According to PBE, a neutral Se-on-Pt antisite in a sheet of PtSe2 (36-atom cell) has a thickness between the outermost atoms of 2.814 Å, an average outward breathing displacement of the defect's nearest neighbours of 0.142 Å and a maximum change in position of a host atom of 0.144 Å. According to PBEsol, Al$_4$CuRu [P4/mmm] has a cell volume per atom of 16.4 Å³/atom. At the PBEsol level, a B$_{N}$ center in zincblende HfN (site fraction 1/16) shows a lattice parameter a of 4.876 Å, an average bond length at the dopant site (4 nearest neighbors) of 2.225 Å and a relative variation of the volume per atom of 0.901 %. At the PBEsol level, Pb3Ti2SnO9 [Pm] shows a lattice parameter a of 5.716 Å, a lattice parameter b of 3.959 Å and a c of 8.904 Å.